Calculated properties

Crystal; Case; Theory; Remark; Nitrogen-14 hyperfine interaction tensor eigenvalue closest to zero [MHz]; Intermediate-magnitude principal value of the ¹⁴N hyperfine tensor [MHz]; Largest-magnitude principal value of the ¹⁴N hyperfine tensor [MHz]; Core-polarization contribution to the ¹⁴N isotropic hyperfine coupling constant [MHz]
w-AlN; substitutional Au impurity at the Al site (Au(Al)), charge +2, spin 1, about C3v symmetry, nucleus: N with 3 Al at 1.96 Å and 1 Au at 2.07 Å, 3.21 Å from the atom with the most spin; hybrid DFT (HSE06); -; -2.14; 3.02; 3.02; -0.20
beta-Si3N4; interstitial Rh (Rh(i)), charge -2, spin 1/2, about C3h symmetry, nucleus: N with 3 Si at 1.73 to 1.78 Å and 1 Rh at 2.55 Å, 2.55 Å from the atom with the most spin, mean of 3 alike; hybrid DFT (HSE06); this charge is never the stable one; 13.4; 13.6; 21.6; -2.52